DFT results

compound; space group; method; site moments (Mn) [μB]; site moments (Rh) [μB]
MnNi5Rh2; Pbam; r2SCAN meta-GGA; 3.58; 0.66